* Ta4As5P3 (P1): MACE-MPA-0 (machine-learned potential) bulk modulus 151 GPa
* TiAuAl (F-43m, No. 216), on the lattice of HfAuAl: DFT-HSE06 calculated electronic band gap 1.0 eV